O-terminated TiN(111) (1 ML of O on the sites of the next N layer, with H on one third of the O atoms), O atom (bonded to Mo, and to Ti of the surface; accepting an H bond from O) of intact adsorbed MoOCl4, at a coverage of 1.08/nm² by RPBE ΔSCF on r2SCAN+rVV10 geometries (remark: not checked against measurements; an idealized termination; a bond of the surface opens) -> ΔEB(O 1s) relative to Mo-bonded O in MoOCl4 gas with the surface's pre-adsorption work function added -5.37 eV